Simulation summary

amorphous 3:2:1 indium-gallium-zinc oxide, O atom (bonded to 2 In and 2 Ga; to 2 In and 1 Ga without the defect; 3.25 Å from the defect) at an O vacancy holding one H (charge -1; as H on metal; the missing O was bonded to 2 In and 1 Ga; nearest metals Ga at 1.7 Å, In at 1.8 Å, In at 2.2 Å, Ga at 3.1 Å and Ga at 3.4 Å) | HSE06 on r²SCAN geometries (remark: such values missed their lab check; a learned potential made the glass; it may ionize in a larger cell; metals trap two of the electrons, and in HSE06 such forms are almost never as stable as charge +1) | quadrupole coupling C_Q of ¹⁷O: -2.46 MHz
amorphous indium gallium oxide with an atomic In:Ga ratio of 2:1, O atom (bonded to 4 In; 2.32 Å from the defect) at an O vacancy (charge +2; the missing O was bonded to 4 In; nearest metals In at 2.2 Å, In at 2.4 Å, In at 2.6 Å, In at 2.7 Å and In at 3.5 Å) | LAK on r²SCAN geometries (remark: such values missed their lab check; a learned potential made the glass) | quadrupole coupling C_Q of ¹⁷O: -3.37 MHz
amorphous 2:3:1 indium-gallium-zinc oxide, O atom (bonded to 2 In and 1 Ga at 1.86 to 2.14 Å) (the 3rd highest in coupling of 3 such), quenched, defect-free, sample ID 3 | DFT-r2SCAN (remark: such values missed their lab check; a learned potential made the glass) | quadrupole coupling C_Q of ¹⁷O: 3.73 MHz | field-gradient asymmetry η: 0.40
amorphous indium gallium oxide with an atomic In:Ga ratio of 1:5, O atom (bonded to 3 Ga; 3.52 Å from the defect) at an O vacancy holding two H (charge +2; as one H on metal and a hydroxyl; the missing O was bonded to 3 Ga; nearest metals Ga at 1.9 Å, Ga at 1.9 Å, Ga at 3.1 Å, Ga at 3.8 Å and Ga at 3.9 Å) | HSE06 on r²SCAN geometries (remark: such values missed their lab check; a learned potential made the glass) | quadrupole coupling C_Q of ¹⁷O: 4.42 MHz
amorphous Ga-Zn oxide (Ga:Zn = 5:1), O atom (bonded to 3 Ga; 2.80 Å from the defect) at an O vacancy (charge 0; the missing O was bonded to 3 Ga and 1 Zn; nearest metals Ga at 1.6 Å, Ga at 1.8 Å, Ga at 2.1 Å, Zn at 2.7 Å and Ga at 3.5 Å) | HSE06 on r²SCAN geometries (remark: such values missed their lab check; a learned potential made the glass) | quadrupole coupling C_Q of ¹⁷O: 5.74 MHz
amorphous 1:2:1 indium-gallium-zinc oxide, O atom (bonded to 2 In and 1 Zn at 2.04 to 2.15 Å), quenched, defect-free, sample ID 5 | HSE06 on r²SCAN geometries (remark: such values missed their lab check; a learned potential made the glass) | quadrupole coupling C_Q of ¹⁷O: -2.98 MHz
amorphous indium gallium oxide with an atomic In:Ga ratio of 1:1, O atom (bonded to 2 In and 1 Ga; 3.73 Å from the defect) at interstitial H (charge +1; as a hydroxyl; nearest metals Ga at 2.4 Å, Ga at 2.5 Å, Ga at 2.5 Å, Ga at 2.6 Å and In at 3.2 Å) | DFT-r2SCAN (remark: such values missed their lab check; a learned potential made the glass) | quadrupole coupling C_Q of ¹⁷O: 5.49 MHz | field-gradient asymmetry η: 0.76
amorphous In-Zn oxide (In:Zn = 1:3), O atom (neighbours Zn at 1.90 Å (which has 3 O), Zn at 1.95 Å (4 O), Zn at 2.02 Å (4 O), Zn at 2.16 Å (5 O); 2.62 Å from the defect) at an O vacancy holding one H (charge -1; as H on metal; the missing O was bonded to 2 In and 1 Zn; nearest metals Zn at 1.9 Å, In at 2.1 Å, In at 2.2 Å, Zn at 2.6 Å and Zn at 2.9 Å) | LAK on r²SCAN geometries (remark: such values missed their lab check; a learned potential made the glass; it may ionize in a larger cell; metals trap two of the electrons, and in HSE06 such forms are almost never as stable as charge +1) | quadrupole coupling C_Q of ¹⁷O: 2.48 MHz | field-gradient asymmetry η: 0.39
amorphous 2:1:1 indium-gallium-zinc oxide, O atom (bonded to 1 In, 1 Ga and 1 Zn; to 1 In, 2 Ga and 1 Zn without the defect; 2.36 Å from the defect) at an O vacancy holding one H (charge -1; as H on metal; the missing O was bonded to 1 In and 2 Ga; nearest metals Ga at 1.9 Å, Ga at 2.0 Å, In at 2.3 Å, In at 3.0 Å and Zn at 3.5 Å) | HSE06 on r²SCAN geometries (remark: such values missed their lab check; a learned potential made the glass; it may ionize in a larger cell; metals trap two of the electrons, and in HSE06 such forms are almost never as stable as charge +1) | quadrupole coupling C_Q of ¹⁷O: 4.40 MHz
amorphous gallium zinc oxide with an atomic Ga:Zn ratio of 1:2, O atom (bonded to 1 Ga and 3 Zn; 3.48 Å from the defect) at an O vacancy holding two H (charge +2; as one H on metal and a hydroxyl; the missing O was bonded to 1 Ga and 3 Zn; nearest metals Zn at 1.7 Å, Zn at 2.0 Å, Zn at 2.9 Å, Ga at 3.0 Å and Zn at 3.1 Å) | LAK on r²SCAN geometries (remark: such values missed their lab check; a learned potential made the glass; includes a lasting rearrangement of the glass) | quadrupole coupling C_Q of ¹⁷O: -2.78 MHz
amorphous indium zinc oxide with an atomic In:Zn ratio of 1:5, O atom (bonded to 2 In and 2 Zn at 1.90 to 2.18 Å), quenched, defect-free, sample ID 5 | HSE06 on r²SCAN geometries (remark: such values missed their lab check; a learned potential made the glass) | quadrupole coupling C_Q of ¹⁷O: -2.62 MHz
amorphous 4:1:1 indium-gallium-zinc oxide, O atom (bonded to 1 In, 1 Ga and 1 Zn; 3.55 Å from the defect) at interstitial H (charge -1; as a hydroxyl; nearest metals In at 2.6 Å, In at 2.7 Å, In at 2.7 Å, In at 2.7 Å and In at 2.7 Å) | DFT-r2SCAN (remark: such values missed their lab check; a learned potential made the glass; the structure isn't a minimum in HSE06; it may ionize in a larger cell; metals trap two of the electrons, and in HSE06 such forms are almost never as stable as charge +1) | quadrupole coupling C_Q of ¹⁷O: 4.15 MHz | field-gradient asymmetry η: 0.10